We ran r²SCAN on Ga3OCl5 (space group P-1, triclinic) and found that its V/N is 26.7 Å^3/atom.
When NaCuTe (space group P4/nmm, tetragonal) is calculated with HSE, the theoretical bandgap energy is 1.64 eV.
When ZnSb2 (space group Pna21, orthorhombic) is calculated with r2SCAN+rVV10, the V/N is 30.6 Å^3/atom.
When HfZrAl5Si (space group Pmma, orthorhombic) is calculated with r²SCAN, the magnetic moment is 0.00 Bohr magnetons per atom.
We ran r2SCAN+rVV10 on the (10-17) surface of calcite-type ScBO3 (space group R-3c) and found that its surface formation energy is 1.41 J m⁻².
We ran r2SCAN, for the best-conducting or the mean polarisation on CaYCu2O4 (space group I4/mmm) and found that its ħω at interband Im ε = 1 (best-conducting or mean polarization) is 2.11 eV and its E_pl of the lowest plasmon mode (best-conducting or average polarization) is 1.87 eV.
We ran r2SCAN+rVV10 on beta-vanadia (space group P21/m, monoclinic) and found that its lowest optical phonon frequency is 100 cm-1 and its maximum zone-center phonon frequency with LO-TO splitting is 1123 cm-1.
When WNiB2 (space group Pnma) is calculated with r²SCAN, the shear modulus of elasticity is 169 GPa and the modulus of elasticity is 432 GPa.